Simulation summary

Q: What does optB88-vdW//rev-vdW-DF2 give for scission of surface-bound IrH(PF3)4 into surface-bound IrH(PF3)3 and PF3 on the Al/Ir termination of IrAl(110) (remark: this method puts whole depositions too far uphill)?
A: The reaction energy at infinite separation of the adsorbed species is -3.04 eV.

Q: What does ωB97M-V//ωB97X-D3(BJ) give for gaseous Ru(PhEt)(cod) (name: (1,5-cyclooctadiene)(ethylbenzene)ruthenium) (remark: not checked against measurements; the ion is at best metastable; a dipole-bound anion wouldn't show in this basis)?
A: The electron affinity E(optimized neutral) − E(optimized anion) is -0.44 eV.